F on N's site with added H near the interface of Si3N4 on the polar faces of GaN, Ga-face GaN(0001)/Si<sub>3</sub>N<sub>4</sub>, interface no. 1, 1.2 Å on the GaN side | HISS (remark: one site in one model; one charge is only metastable; includes a wider rearrangement of the stack; its rebonding leaves an atom further out short of a bond; the same calculation in HSE06 missed its lab check) | thermodynamic charge-state transition energy (+1/0) from the valence band top of GaN 4.88 eV | thermodynamic charge-state transition energy (+1/-1) from the valence band top of GaN 4.26 eV
missing O atom near the interface of a HfO<sub>2</sub> film on GaN(0001), amorphous HfO<sub>2</sub> on GaN(0001) (Ga face), interface no. 1, 0.8 Å from the interface into the HfO<sub>2</sub> | HISS (remark: one site in one model; includes a wider rearrangement of the stack; a lower structure may be missing; the same calculation in HSE06 missed its lab check) | thermodynamic charge-state transition energy (+2/0) from the valence band top of GaN 2.43 eV
gallium vacancy in the vicinity of the interface between a pseudomorphic Al<sub>0.25</sub>Ga<sub>0.75</sub>N layer and GaN(0001), d = 3.6 Å from interface 1 into GaN, (0001) Ga-face of GaN abutting Al<sub>0.25</sub>Ga<sub>0.75</sub>N, NN: 4 N | HISS (remark: one site in one model; the defect moves or rebonds away from this site; includes a wider rearrangement of the stack; the same calculation in HSE06 missed its lab check) | thermodynamic charge-state transition energy (+4/+3) from the valence band top of GaN 0.35 eV
O interstitial at SiO<sub>2</sub>/polar GaN interfaces, 5.1 Å into the GaN from interface 2, the N face, (000-1), of GaN against SiO2, bonded to 4 Ga at charge +2, bonded to 3 Ga at charge -2 | HISS (remark: one site in one model; a metastable level in HSE06; the same calculation in HSE06 missed its lab check) | thermodynamic charge-state transition energy (0/-1) from the valence band top of GaN 3.93 eV | thermodynamic charge-state transition energy (-1/-2) from the valence band top of GaN 2.70 eV
missing O atom near the interface of an Al<sub>2</sub>SiO<sub>5</sub> film on GaN(0001), amorphous Al<sub>2</sub>SiO<sub>5</sub> on GaN(000-1) (N face), interface no. 2, 1.1 Å from the interface into the Al<sub>2</sub>SiO<sub>5</sub> | HISS (remark: one site in one model; a metastable level in HSE06; a lower structure may be missing; the same calculation in HSE06 missed its lab check) | thermodynamic charge-state transition energy (+2/+1) from the valence band top of GaN 3.50 eV
near-interface O_i at the GaN(0001)/Al<sub>2</sub>O<sub>3</sub> interface, 3.8 Angstrom into the amorphous Al<sub>2</sub>O<sub>3</sub> layer from interface 1, the Ga-face (0001) GaN/Al<sub>2</sub>O<sub>3</sub> interface, 0 state bonded to 2 Al + 1 O, -2 state bonded to 3 Al | r2SCAN (remark: one site in one model; the same calculation in HSE06 missed its lab check) | thermodynamic charge-state transition energy (0/-2) from the valence band top of GaN 0.51 eV
interstitial H atom near the interface of Al<sub>0.5</sub>Ga<sub>0.5</sub>N strained in-plane to GaN(0001), interface 2: Al<sub>0.5</sub>Ga<sub>0.5</sub>N on the (000-1) N-terminated face of GaN, site 5.1 Å into the GaN, bonded to 1 N at q = +1, to 3 Ga at q = -1 | HISS (remark: one site in one model; its depth differs with its charge; the same calculation in HSE06 missed its lab check) | thermodynamic charge-state transition energy (+1/-1) from the valence band top of GaN 3.40 eV